Computed values

Crystal & Symmetry & Functional & Result \\
\hline
LaRuIrP₂ & I4̄m2, No. 119 & r2SCAN meta-GGA & mean Bader charge (La) 1.58 e; mean Bader charge (Ru) -0.09 e; mean Bader charge (Ir) -0.59 e; mean Bader charge (P) -0.45 e \\
NaAg(CO₃)₂ & R3̄, No. 148 & r2SCAN meta-GGA & mean Bader charge (Na) 0.90 e; mean Bader charge (Ag) 1.30 e; mean Bader charge (C) 2.38 e; mean Bader charge (O) -1.16 e \\
Ca₂MgAg₅ & I4/mmm, No. 139 & r2SCAN meta-GGA & mean Bader charge (Ca) 1.34 e; mean Bader charge (Mg) 1.49 e; mean Bader charge (Ag) -0.83 e \\
Na3Th2PaTe6 & C2/m & r2SCAN+rVV10 & mean Bader charge (Na) 0.85 e; mean Bader charge (Th) 1.83 e; mean Bader charge (Pa) 1.61 e; mean Bader charge (Te) -1.31 e \\
NaZn(SO₄)F & C2/c, No. 15 & r2SCAN meta-GGA & mean Bader charge (Na) 0.91 e; mean Bader charge (Zn) 1.51 e; mean Bader charge (S) 4.07 e; mean Bader charge (O) -1.43 e; mean Bader charge (F) -0.78 e \\
Sn₃Se₂Cl₂ & C2/m, No. 12 & r2SCAN+rVV10 & mean Bader charge (Sn) 1.02 e; mean Bader charge (Se) -0.83 e; mean Bader charge (Cl) -0.71 e \\
BaMg₂RuGa & P4/mmm, No. 123 & r2SCAN meta-GGA & mean Bader charge (Ba) 1.13 e; mean Bader charge (Mg) 1.21 e; mean Bader charge (Ru) -3.22 e; mean Bader charge (Ga) -0.33 e \\
BaPdPtIn₅ & Imm2, No. 44 & r2SCAN meta-GGA & mean Bader charge (Ba) 1.29 e; mean Bader charge (Pd) -0.97 e; mean Bader charge (Pt) -1.37 e; mean Bader charge (In) 0.21 e \\
CaVSi₂O₇ & C2, No. 5 & r2SCAN+U & mean Bader charge (Ca) 1.63 e; mean Bader charge (V) 2.31 e; mean Bader charge (Si) 3.32 e; mean Bader charge (O) -1.51 e \\
Ra₅SiI₅ & C2/m, No. 12 & r2SCAN+rVV10 & mean Bader charge (Ra) 1.33 e; mean Bader charge (Si) -2.30 e; mean Bader charge (I) -0.87 e \\
Sr₂Ca₆Ru & Fm3̄m, No. 225 & r2SCAN meta-GGA & mean Bader charge (Sr) 0.57 e; mean Bader charge (Ca) 0.53 e; mean Bader charge (Ru) -4.30 e \\
MgAuZn4 & Cmcm & r2SCAN meta-GGA & mean Bader charge (Mg) 1.57 e; mean Bader charge (Au) -1.23 e; mean Bader charge (Zn) -0.09 e \\
Cu3Al2Se6 & I-42d & r2SCAN meta-GGA & mean Bader charge (Cu) 0.49 e; mean Bader charge (Al) 2.19 e; mean Bader charge (Se) -0.98 e \\
Ti3NbIn & Cmcm & r2SCAN meta-GGA & mean Bader charge (Ti) 0.71 e; mean Bader charge (Nb) -1.01 e; mean Bader charge (In) -1.13 e \\
Ag₇CrF₁₂ & R3̄, No. 148 & r2SCAN+U & mean Bader charge (Ag) 0.91 e; mean Bader charge (Cr) 2.06 e; mean Bader charge (F) -0.70 e \\
Sr₃Au₈Bi & R3m, No. 160 & r2SCAN meta-GGA & mean Bader charge (Sr) 1.42 e; mean Bader charge (Au) -0.52 e; mean Bader charge (Bi) -0.10 e \\
CoNi₂Pt₆ & P1̄, No. 2 & r2SCAN meta-GGA & mean Bader charge (Co) 0.70 e; mean Bader charge (Ni) 0.43 e; mean Bader charge (Pt) -0.26 e \\
Cs₈PI₅ & I4̄, No. 82 & r2SCAN+rVV10 & mean Bader charge (Cs) 0.75 e; mean Bader charge (P) -1.89 e; mean Bader charge (I) -0.82 e \\
Cs2Al2GeSi & P4mm & r2SCAN meta-GGA & mean Bader charge (Cs) 0.65 e; mean Bader charge (Al) 1.59 e; mean Bader charge (Ge) -2.17 e; mean Bader charge (Si) -2.31 e \\
TiTeSe & C2/m & r2SCAN+rVV10 & mean Bader charge (Ti) 1.59 e; mean Bader charge (Te) -0.68 e; mean Bader charge (Se) -0.91 e \\
CrPd3Pt4 & I4/mmm & r2SCAN meta-GGA & mean Bader charge (Cr) 1.19 e; mean Bader charge (Pd) 0.04 e; mean Bader charge (Pt) -0.33 e \\
RaBrF & P4/nmm, No. 129 & r2SCAN+rVV10 & mean Bader charge (Ra) 1.67 e; mean Bader charge (Br) -0.80 e; mean Bader charge (F) -0.87 e \\
VCoNi2 & P4/mmm & r2SCAN meta-GGA & mean Bader charge (V) 1.13 e; mean Bader charge (Co) -0.30 e; mean Bader charge (Ni) -0.41 e \\
YSc2Fe & P4/mmm & r2SCAN meta-GGA & mean Bader charge (Sc) 1.11 e; mean Bader charge (Fe) -2.02 e \\
Li6Ag5Zn & C2/m & r2SCAN meta-GGA & mean Bader charge (Li) 0.85 e; mean Bader charge (Ag) -0.90 e; mean Bader charge (Zn) -0.62 e \\
Y₃IrGa₃Ge₂ & P6̄2m, No. 189 & r2SCAN meta-GGA & mean Bader charge (Y) 1.62 e; mean Bader charge (Ir) -1.75 e; mean Bader charge (Ga) 0.02 e; mean Bader charge (Ge) -1.59 e \\
Y₂Rh₃IrSi₄ & P4̄m2, No. 115 & r2SCAN meta-GGA & mean Bader charge (Y) 1.80 e; mean Bader charge (Rh) -1.46 e; mean Bader charge (Ir) -1.70 e; mean Bader charge (Si) 0.62 e \\
V₄Ir₅Zn & P4/mmm, No. 123 & r2SCAN meta-GGA & mean Bader charge (V) 1.25 e; mean Bader charge (Ir) -1.10 e; mean Bader charge (Zn) 0.50 e \\
Zr₂Ru₅SiB₂ & P4/mbm, No. 127 & r2SCAN meta-GGA & mean Bader charge (Zr) 1.69 e; mean Bader charge (Ru) -0.59 e; mean Bader charge (Si) 0.33 e; mean Bader charge (B) -0.37 e \\
LaCuPb & P6₃/mmc, No. 194 & r2SCAN meta-GGA & mean Bader charge (La) 1.52 e; mean Bader charge (Cu) -0.40 e; mean Bader charge (Pb) -1.13 e \\
YPd₆In₅ & Cmmm, No. 65 & r2SCAN meta-GGA & mean Bader charge (Y) 1.72 e; mean Bader charge (Pd) -0.72 e; mean Bader charge (In) 0.52 e \\
Ta6Rh5Pt & Immm & r2SCAN meta-GGA & mean Bader charge (Ta) 1.09 e; mean Bader charge (Rh) -1.03 e; mean Bader charge (Pt) -1.42 e \\